When gaseous AlCl2(iPr-amd) (name: dichloro(N,N'-diisopropylacetamidinato)aluminium) is calculated with r2SCAN-D4//ωB97X-D3(BJ) (remark: not checked against measurements; the ion is at best metastable), the VDE (anion) is 1.19 eV.

When gaseous PtMe3(NH2) (name: amidotrimethylplatinum) is calculated with ωB97M-V//ωB97X-D3(BJ) (remark: not checked against measurements; spin-contaminated; lacks the spin-orbit correction), the VDE (anion) is 3.34 eV.

When gaseous Cr(C6H6)(CO)3 (name: (benzene)tricarbonylchromium) is calculated with PBE0-D3(BJ)//ωB97X-D3(BJ) (remark: not checked against measurements; the double hybrid and the other functionals disagree; the ion is at best metastable), the VDE (anion) is 1.07 eV.